Simulation summary

With r2SCAN+rVV10, we obtain for Cu_2 cluster on the bare TiSi2(001) surface of the C54 phase (lowest form found, including any reaction with the surface) (remark: it reacts with the surface, and a lower structure may well be missing; the thin slab distorts; the surface is metastable, as it has a lower form) a net Bader charge of the cluster of -1.23 e and an energy to detach the cluster from the support with its shape held frozen (positive if bound) of 7.65 eV.